compound; symmetry; method; remark; theoretical bandgap [eV]
Cu2CdSiSe4; Pmn21; an optimally tuned hybrid with spin-orbit coupling; -; 1.7
AgHgOF; No. 63; r2SCAN+rVV10; without spin-orbit coupling; 0.0
nickel dioxide; No. 141; r2SCAN+U; -; 0.0
Ba2SrTi2O7; R-3m; HSE06 hybrid DFT; -; 5.1
potassium orthovanadate; No. 198; DD-r2SCANH; -; 8.0
Mg4W3Mo2N10H2; No. 194; HSE06 hybrid DFT; -; 0.9
TiNb6MoO20; No. 6; HSE06 hybrid DFT; -; 2.9
Sr6Mo5O20(AsO4); No. 2; HSE06 hybrid DFT; -; 1.7
Mg4AlSbTe4; No. 82; HSE06 hybrid DFT; -; 2.5
Cs4AsCl3; P21; r2SCAN+rVV10; -; 0.9
Ca4BiO6; No. 146; DD-RSH-CAM with spin-orbit coupling; -; 2.7
Ca3Al2As4; No. 58; r2SCAN+rVV10; -; 1.1
SrLaCrGeO6; F-43m; HSE06 hybrid DFT; -; 3.6
Hg10GeTcTe4S8; No. 1; HSE06 hybrid DFT; -; 0.7
TlY(C2O4)2·4H2O; No. 88; HSE06 hybrid DFT; -; 4.1
TmAlO3; Pnma; HSE06 hybrid DFT; 4f levels left out; 7.9